amorphous InGaZnO4 (a-InGaZnO4), Zn atom (bonded to 4 O; to 5 O without the defect; 2.14 Å from the defect) at an O vacancy (charge +2; the missing O was bonded to 1 In, 1 Ga and 1 Zn; nearest metals Ga at 2.1 Å, Zn at 2.1 Å, In at 2.5 Å, Ga at 3.0 Å and Zn at 3.4 Å) by r2SCAN (remark: not checked against measurements; a learned potential made the glass; without the cell's charged background, about 0.2 eV higher per unit of positive charge; with the core hole its sign may differ) => initial-state ΔBE(Zn 1s) vs. the Zn mean in the defect-free film 0.46 eV, initial-state Zn 1s core-level binding energy shift relative to the same atom in the defect-free structure 0.62 eV